compound, space group, system, method, density of states within about 0.4 eV of the Fermi level [states/eV per atom]
Pt3S2Se4, P-3m1, "Rh substituting for Pt (next to 6 Se), 1 in 12", PBE, 0.199
ZrWMo2Se2Te6, Pm, -, r2SCAN+rVV10, 0.384